| compound | symmetry | method | shear modulus [GPa] | Young's modulus [GPa] |
|---|---|---|---|---|
| AgAl2O4 | P21/m | PBEsol | 48 | 126 |